formula & space group & system & method & result \\
\hline
tetragonal Al₂CuNi & P4/mmm & (110) slab, 8.3 Å thin film & PBE & work function φ 4.7 eV \\
rhombohedral AlGaLa₂O₆ & R3̄ & (112̄0) slab, 5.4 Å thin film & MACE-MPA-0 (machine-learned potential) & E_surf 0.9 J m-2 \\